Calculations on As2 Ga2 In1 N1 [P3m1] with PET-OMAD-S (machine-learned potential) yield a compression modulus of 73 GPa.